a-HfO2 on a-In2O3, In atom (bonded to 5 O at 2.07 to 2.24 Å; 3.1 Å from the defect's centre; 3.3 Å into the amorphous In2O3 from the interface) at an O vacancy with added N (charge +4; spin moment 1 μB; 0.3 Å into the amorphous In2O3 from the interface) in a stack | PBEsol ΔSCF on HSE06 geometries (remark: atoms' shifts narrowly missed their lab check; one small model of the interface; includes a wider rearrangement of the stack; atoms move off their sites) | initial-state contribution to the In 3d core-level shift relative to the mean line position inside defect-free amorphous In2O3 0.39 eV | ΔBE(In 3d), final-state component, w.r.t. avg. BE inside defect-free a-In2O3 -0.04 eV